{"compound": "Ge(111), with one H on each top Ge atom", "system": "etch step (*Ge)3GeBr + Br(g) → (*Ge)2GeBr2 + *Ge• (Br• breaking the Ge-Ge back bond), 1.25 nm² cell", "method": "HSE06-D3(BJ)//r²SCAN+rVV10", "remark": "this method missed its lab check on barriers; a barrierless path may exist; its electronic state is in doubt; semilocal DFT tends to lower or remove radicals' barriers; the products lie above the transition state; the saddle covers only part of the step; the saddle may be that of another motion; without the halogen atom's spin-orbit coupling", "transition state energy with respect to the separated reactants [eV]": -0.60}
{"compound": "amorphous GeSe", "system": "reaction Ge-Se + CH3OH → Ge-OCH3 + H-Se of one molecule with one Ge-Se bond, at one 2.4 Å bond picked as typical, with the attacked Ge bonded to 2 Se and 2 Ge, and the leaving Se to 2 Ge at an angle of 96° to the bond", "method": "r²SCAN+rVV10", "remark": "barely checked against measurements; a learned potential made the glass; probably about 0.2 eV too low, to judge by coupled cluster on molecules", "ETS (vs. free gas + empty glass) [eV]": 2.36, "barrier height from the molecule's lowest-energy configuration adjacent to the bond [eV]": 3.08}
{"compound": "Si(100)-2×1 with each dimer capped by one NH₂ and one H and all NH₂ aligned along one side of the row", "system": "etch step (*Si)2(*SiH)Si(NH2) + HCl(g) → (*Si)2SiCl(NH2) + *SiH2 (HCl breaking the Si-Si dimer bond), simulation box with 1.18 nm² in-plane area", "method": "HSE06-D3(BJ)//r²SCAN+rVV10", "remark": "r2SCAN+rVV10 missed its lab check on barriers; a higher saddle may lie on the way", "TS energy relative to isolated reactants [eV]": 0.68, "backward barrier [eV]": 1.76}
{"compound": "amorphous GeSe2", "system": "reaction Se-Se + HCl → Se-Cl + H-Se of one molecule with one Se-Se bond, at one 2.44 Å bond picked as typical, with the attacked Se bonded to 1 Ge and 1 Se, and the leaving Se to 1 Ge and 1 Se at an angle of 93° to the bond", "method": "r²SCAN on r²SCAN+rVV10 geometries", "remark": "barely checked against measurements; a learned potential made the glass; other bonds change too; probably about 0.2 eV too low, to judge by coupled cluster on molecules; the gap nearly closes, so one determinant may be unreliable", "ETS (vs. free gas + empty glass) [eV]": 1.92, "barrier height from the molecule's lowest-energy configuration adjacent to the bond [eV]": 2.15}
{"compound": "amorphous-phase ZnSnO₃", "system": "reaction Zn-O + NH3 → Zn-NH2 + H-O of one molecule with one Zn-O bond, for cleavage of one typical 2.1 Å bond between the Zn under attack (bound to 6 O) and the departing O (bound to 3 Zn and 1 Sn, at 89°, 107° and 148° to that bond)", "method": "r²SCAN+rVV10", "remark": "barely checked against measurements; a learned potential made the glass; other bonds change too; probably about 0.2 eV too low, to judge by coupled cluster on molecules; the search is unsure in glasses with a metal; the energy may include a settling of the glass", "ETS (vs. free gas + empty glass) [eV]": 1.60}
{"compound": "low-density non-crystalline SiO₂", "system": "reaction Si-O + HCl → Si-Cl + H-O of one molecule with one Si-O bond, for cleavage of one 1.62 Å bond selected for a low transition-state energy, where the attacked Si has 4 O neighbors and the departing O has 2 Si neighbors, with an Si–O–Si angle of 129°", "method": "rev-vdW-DF2 on r²SCAN+rVV10 geometries", "remark": "barely checked against measurements; the glass is a bond-switching model; probably about 0.2 eV too low, to judge by coupled cluster on molecules; the attacked bond doesn't fully break", "ETS (vs. free gas + empty glass) [eV]": 0.57, "barrier height from the molecule's lowest-energy configuration adjacent to the bond [eV]": 0.90}
{"compound": "organosilicate glass (SiCOH) with CH2 as a quarter of its bridges (modelled as Si32C16O48H32)", "system": "reaction Si-O + H2S → Si-SH + H-O of one molecule with one Si-O bond, at one 1.62 Å bond picked as typical, with the attacked Si bonded to 3 O and 1 C, and the leaving O to 2 Si at an angle of 133° to the bond", "method": "r²SCAN+rVV10", "remark": "barely checked against measurements; the glass is a bond-switching model; probably about 0.2 eV too low, to judge by coupled cluster on molecules; the attacked bond doesn't fully break", "ETS (vs. free gas + empty glass) [eV]": 2.26, "barrier height from the molecule's lowest-energy configuration adjacent to the bond [eV]": 2.85}
{"compound": "β-Si₃N₄(101̄0) with 4.5 × 10¹⁴ NH₂/cm² and 4.5 × 10¹⁴ NH/cm²", "system": "etch step (*N)2SiF2 + HF(g) + HF(g) → (*N)SiF3 + *NH + HF(g) (HF breaking the Si-N back bond, with a second HF as the proton's relay; once the site has reacted with 1 HF), simulation box with 1.32 nm² in-plane area", "method": "r²SCAN+rVV10", "remark": "this method missed its lab check on barriers; a higher saddle may lie on the way", "TS energy relative to isolated reactants [eV]": 0.16, "backward barrier from the surface-bound products [eV]": 1.83}
{"compound": "amorphous-phase Hf₂Si₂O₅N₂", "system": "reaction Si-O + NH3 → Si-NH2 + H-O of one molecule with one Si-O bond, at one 1.61 Å bond picked for a low product, with the attacked Si bonded to 3 O and 1 N, and the leaving O to 1 Si and 1 Hf at an angle of 97° to the bond", "method": "PBE0-D3(BJ) on r²SCAN+rVV10 geometries", "remark": "barely checked against measurements; a learned potential made the glass; probably about 0.2 eV too low, to judge by coupled cluster on molecules; the search is unsure in glasses with a metal; the highest of 2 saddles", "ETS (vs. free gas + empty glass) [eV]": 1.14}
{"compound": "amorphous hydrogenated silicon-rich nitride (SiN:H) with 13 atomic percent hydrogen (simulation cell Si₅₂N₅₆H₁₆)", "system": "reaction Si-Si + H2 → Si-H + H-Si of one molecule with one Si-Si bond, lowest obtained in a survey of bonds of the same type", "method": "PBE0-D3(BJ) on r²SCAN+rVV10 geometries", "remark": "barely checked against measurements; the glass is a bond-switching model; probably about 0.2 eV too low, to judge by coupled cluster on molecules", "ETS (vs. free gas + empty glass) [eV]": 1.29}
{"compound": "hydrogenated amorphous silicon, with 10% H (modelled as H12Si108)", "system": "reaction Si-Si + CH3OH → Si-OCH3 + H-Si of one molecule with one Si-Si bond, at one 2.36 Å bond picked as typical, with the attacked Si bonded to 4 Si, and the leaving Si to 4 Si at angles of 88°, 102° and 111° to the bond", "method": "rev-vdW-DF2 on r²SCAN+rVV10 geometries", "remark": "barely checked against measurements; a learned potential made the glass; some cells of the glass have a lower form; probably about 0.2 eV too low, to judge by coupled cluster on molecules; the highest of 3 saddles", "ETS (vs. free gas + empty glass) [eV]": 2.83}
{"compound": "amorphous silicon oxycarbide with 9% C and no H (modelled as Si42C10O64)", "system": "reaction Si-C + CH3OH → Si-OCH3 + H-C of one molecule with one Si-C bond, at one 1.93 Å bond picked as typical, with the attacked Si bonded to 2 O and 2 C, and the leaving C to 4 Si at angles of 109°, 113° and 117° to the bond", "method": "PBE0-D3(BJ) on r²SCAN+rVV10 geometries", "remark": "barely checked against measurements; the glass is a bond-switching model; probably about 0.2 eV too low, to judge by coupled cluster on molecules", "ETS (vs. free gas + empty glass) [eV]": 3.22}
{"compound": "amorphous-phase Si₂N₂O", "system": "reaction Si-O + H2S → Si-SH + H-O of one molecule with one Si-O bond, at a typical Si–O–Si linkage of 163°, breaking bond 1.61 Å, target Si bonded to 1 O and 3 N, leaving O to 2 Si", "method": "r²SCAN on r²SCAN+rVV10 geometries", "remark": "barely checked against measurements; a learned potential made the glass; other bonds change too; probably about 0.2 eV too low, to judge by coupled cluster on molecules; the highest of 2 saddles; a higher saddle may lie on the way", "ETS (vs. free gas + empty glass) [eV]": 3.86}
{"compound": "hydroxylated rutile SnO₂(110) with 4.7 on-top OH and 4.7 bridging OH per square nanometre", "system": "reaction O-H* + SnCl2 → O-SnCl* + HCl (first ligand exchange), slab model with a 1.29 nm² lateral cell", "method": "RPBE//r²SCAN+rVV10", "remark": "r2SCAN+rVV10 missed its lab check on barriers; a lower path may exist; sensitive to the slab's thickness", "ETS relative to separated reactants [eV]": 0.59, "backward barrier from the adsorbed products [eV]": 0.21}
{"compound": "BSG dielectric containing four boron atoms per 15 silicon atoms (represented by Si₃₀B₈O₇₂)", "system": "reaction B-O + HCl → B-Cl + H-O of one molecule with one B-O bond, at a representative 1.37 Å B–O bond, attacked B coordinated by 3 O, leaving O by 1 B and 1 Si, B–O–Si angle 131°", "method": "PBE0-D3(BJ) on r²SCAN+rVV10 geometries", "remark": "barely checked against measurements; the glass is a bond-switching model; probably about 0.2 eV too low, to judge by coupled cluster on molecules; the highest of 2 saddles", "ETS (vs. free gas + empty glass) [eV]": 0.90, "barrier height from the molecule's lowest-energy configuration adjacent to the bond [eV]": 1.03}
{"compound": "hydrogenated a-SiC containing 42 atom % H (Si₄₀C₄₄H₆₀ supercell)", "system": "reaction Si-Si + HBr → Si-Br + H-Si of one molecule with one Si-Si bond, Si–Si scission at a site chosen as representative, 2.31 Å bond, target Si bound to 1 H, 2 C and 1 Si, leaving-group Si to 2 C and 2 Si at 103°, 113° and 114° to the cleaved bond", "method": "rev-vdW-DF2 on r²SCAN+rVV10 geometries", "remark": "barely checked against measurements; the glass is a bond-switching model; other bonds change too; probably about 0.2 eV too low, to judge by coupled cluster on molecules; the highest of 2 saddles", "ETS (vs. free gas + empty glass) [eV]": 1.70, "barrier height from the molecule's lowest-energy configuration adjacent to the bond [eV]": 1.26}